formula  symmetry  case  theory  remark  binding energy E$_{b}$ of the defect pair (negative for attraction) [eV]
IrAl$_{7}$Pd$_{8}$  No. 1  middle pair  PBEsol  doubtful: the cell, or its vacuum, may be too small for this result  -0.380